compound & symmetry & case & method & remark & result \\
\hline
Cu(hfac)(cod) adsorbed on Al-terminated θ-CuAl2(001) precovered with 21.9 Cu per nm² & - & 1.83 nm² cell, cod: 1,5-cyclooctadiene, hfac: hexafluoroacetylacetonate & r2SCAN+rVV10//rev-vdW-DF2 & the same calculation in rev-vdW-DF2 missed its lab check on clean surfaces; the surface itself rearranges; the layer rearranges into a lower form than its reference; an adsorbed state may be short-lived; it may split as it lands; a bond is so stretched that an adsorbate may be little more than its pieces; the layer is metastable; the clean surface was searched harder than the layer & adsorption energy relative to that on the clean surface (positive = destabilized) 0.54 eV \\
hexagonal lanthanum sesquioxide & P$\bar{3}$m1 & H–Hf defect pair (H$_{i}$–Hf$_{La}$), charge -1, spin 1/2, about Cs symmetry, nucleus: La with 7 O at 2.39 to 2.93 Å, with the most spin, mean of 2 alike & r2SCAN on HSE06 geometries & a lower, rearranged state exists; the cell is far too small for this state & local spin population from Voronoi analysis 0.118 electrons \\
BiSbTe$_{3}$ & P2/m & substitutional As on the Sb site (As$_{Sb}$), atomically ordered alloy & DD-RSH-CAM & - & d$_{min}$(As–Te), q = 0 2.75 Å; As off-site displacement, q = 0 0.02 Å \\
InSb (F-43m) with Te on 6.25% of the Sb sites (9.0×10²⁰ cm⁻³) & - & periodic array of neutral dopants, at the undoped r2SCAN+rVV10 lattice, no spin-orbit coupling & HSE06 on r2SCAN geometries & not checked against measurements; the sampled k-points may miss some valleys & Fermi level position with respect to the conduction band edge (E$_{F}$ − E$_{c}$) 1.146 eV \\
Ge(100)-(2×1) surface made up of H–Ge–Ge–SH dimers with all SH groups on one side of the row & - & band of the Ge-S stretch of S bonded to Ge and Hf (mixed with the Hf-S stretch of S bonded to Ge and Hf; one mode per cell) at the reacting site after the step S-H* + HfCl4 → S-HfCl3* + HCl, lateral cell size 1.3 nm² & PBEsol & not checked against measurements; the product may have lower forms & I$_{IR}$ per cell (E ⊥ surface) 14 km/mol \\
the aqueous cleavage of the Si-O bond of Si(CH3)2(OH)-OH (a cluster model of a low-k organosilicate) by water (helped by H3PO4) & - & 3 further explicit waters, etchant at 1 mol/L, direct path with no adduct & r2SCAN-D4/SMD//B3LYP-D4 & this method missed its lab check & reactant-complex free energy at 25 °C, referenced to the free reactants 0.3 kJ mol⁻¹; transition-state Gibbs energy measured from the separated reactants, for formation of one Si-O bond, breaking of another and transfer of H, 25 °C 83.6 kJ mol⁻¹; free energy of the product complex with respect to the isolated reactants at 25 °C 8.1 kJ mol⁻¹ \\
α-cristobalite SiO2(101) with 4.9 Cl per nm² & - & surface Si atom (bonded to 3 O, and to C of the adsorbate; 2.3 Å below the adsorbate-free surface's top heavy atom) beside reacted GaMe3 (split into C2H6ClGa (with Cl from the slab, with no bond to the surface) and CH3 (on Si)), coverage 0.61 per nm² & r2SCAN on r2SCAN+rVV10 geometries & other products may be lower & Bader atomic charge q(Si) in the electronic ground state 3.12 e; q$_{Bader}$(Si) with the core hole (hole charge included) 3.01 e \\
non-crystalline In-Zn oxide of metal composition In:Zn = 1:5 & - & Zn atom (bonded to 4 O; 3.29 Å from the defect) at an O vacancy holding two H (charge +2; as one H on metal and a hydroxyl; the missing O was bonded to 2 In and 2 Zn; nearest metals Zn at 1.8 Å, In at 2.4 Å, In at 2.4 Å, Zn at 2.8 Å and Zn at 3.6 Å) & LAK on r2SCAN geometries & such values missed their lab check; a learned potential made the glass & C_Q (e²qQ/h) of ⁶⁷Zn -19.4 MHz \\
one Br atom on free-standing pristine graphene & - & at the transition state for passing through & r2SCAN+rVV10 & bonds of the sheet break open; within the noise & 3rd highest harmonic wavenumber of the guest with the sheet frozen 46 cm⁻¹ \\
AlN (aluminium nitride) & - & Y–Y defect pair (Y$_{Al}$–Y$_{Al}$), charge -1, spin 1/2, about Cs symmetry, nucleus: Al with 4 N at 1.86 to 1.94 Å, 3.08 Å from the atom with the most spin & r2SCAN on HSE06 geometries & - & local spin population from Voronoi analysis 0.140 electrons \\
amorphous In2O3 & - & In atom (with a share of the trapped electrons; neighbours O at 2.07, 2.19 and 2.27 Å; nearest metal In at 3.05 Å; 4.07 Å from the defect) at interstitial H (charge -1; as a hydroxyl; nearest metals In at 2.6 Å, In at 2.7 Å, In at 2.8 Å, In at 2.8 Å and In at 2.9 Å) & r²SCAN & a learned potential made the glass; metals trap two of the electrons, and in HSE06 such forms are almost never as stable as charge +1; includes a lasting rearrangement of the glass & excess s-electron population in the atomic sphere over that of the same atom in the absence of the defect 0.15 \\
isolated slab with 6 metal-atom layers built from bulk P21/c ZrO$_{2}$ in the ($\bar{1}$11) orientation & - & 2 Zr replaced by Nd in the middle of the film, with 1 O vacancy, per 44 Å² cell, no adsorbates & one-shot HSE06 on r2SCAN+rVV10 orbitals and geometries & not checked against measurements; the k-mesh can miss a band edge; 4f levels left out & ionization potential (IP) at the face with the higher vacuum level 7.57 eV; ionization energy (IE) on the side with the lower vacuum energy 7.29 eV; electron affinity of the surface with the higher vacuum level 2.82 eV; depth of the conduction band minimum below the lower of the two surface vacuum levels 2.53 eV; computed energy gap (counting any surface states) 4.75 eV \\